First-principles data

When an antimony-vacancy complex in diamond-cubic germanium (at the measured lattice, charge 0, spin 1/2, about Cs symmetry, nucleus: Ge with 3 Ge at 2.47 Å, with the most spin) is calculated with DFT-HSE06 (remark: the isotropic part lacks core polarization), the isotropic hyperfine coupling A<sub>iso</sub> of the ⁷³Ge nucleus is -170 MHz and the b(⁷³Ge) (hyperfine tensor with A∥ = a + 2b) is -19.9 MHz.